Calculated properties

[G₀W₀@r2SCAN] Cu4CdSn [F-43m]: inelastic lifetime τ of 2 eV electrons in the G0W0 approximation = 17.9 fs, G0W0 electron inelastic mean free path at 2 eV = 18.7 nm, G0W0 electron inelastic mean free path at 5 eV = 4.5 nm, hot-hole lifetime at 2 eV (G0W0) = 21.3 fs, G0W0 hole inelastic mean free path at 2 eV = 4.4 nm
[G₀W₀@r2SCAN] tetragonal RuNiSi4 [P4/mmm]: inelastic lifetime τ of 2 eV electrons in the G0W0 approximation = 15.3 fs, G0W0 electron inelastic mean free path at 2 eV = 7.1 nm, G0W0 electron inelastic mean free path at 5 eV = 2.2 nm, hot-hole lifetime at 2 eV (G0W0) = 6.3 fs, G0W0 hole inelastic mean free path at 2 eV = 2.3 nm
[G₀W₀@r2SCAN] tetragonal CoMo2 [I4/mcm], start: r²SCAN: inelastic lifetime τ of 2 eV electrons in the G0W0 approximation = 6.2 fs, G0W0 electron inelastic mean free path at 2 eV = 2.0 nm, hot-hole lifetime at 2 eV (G0W0) = 5.0 fs, G0W0 hole inelastic mean free path at 2 eV = 1.1 nm, G0W0 electron inelastic mean free path at 5 eV = 1.0 nm
[G₀W₀@r2SCAN] AgCd3 [Pm-3m]: inelastic lifetime τ of 2 eV electrons in the G0W0 approximation = 11.9 fs, G0W0 electron inelastic mean free path at 2 eV = 20.9 nm, G0W0 electron inelastic mean free path at 5 eV = 5.3 nm, hot-hole lifetime at 2 eV (G0W0) = 11.8 fs, G0W0 hole inelastic mean free path at 2 eV = 15.3 nm